First-principles data

| Formula | System | Theory | Restoring force on the O(CH3) group at t = 7.94 fs [eV/Å] | Restoring force on the O(CH3) group at t = 18.71 fs [eV/Å] | Restoring force on the O(CH3) group at t = 32.19 fs [eV/Å] | Restoring force on the O(CH3) group at t = 54.69 fs [eV/Å] | Restoring force on the O(CH3) group at t = 89.19 fs [eV/Å] | Restoring force on the O(CH3) group at t = 132.69 fs [eV/Å] |
|---|---|---|---|---|---|---|---|---|
| α-cristobalite SiO2(101) with 4.9 OCH3 per nm² | recoil ejection of O(CH3) from the surface, kick along the outward normal to the group O(CH3) as a whole, which has 1 O-Si bond to the surface and whose O lies 1.83 Å below the highest atom, 1.63 nm² cell at 0 K, one trajectory after a recoil of 7.224 eV | r2SCAN molecular dynamics | 4.87 | 4.10 | 3.19 | 0.84 | 0.29 | 0.03 |